Calculated properties

compound & space group & method & formation energy per atom [eV atom⁻¹] \\
\hline
Hg$_{2}$Mg$_{3}$S$_{4}$Se & No. 119 & PBEsol & -0.9 \\
FeCo3Al4 & P4/mmm & PBEsol & -0.6 \\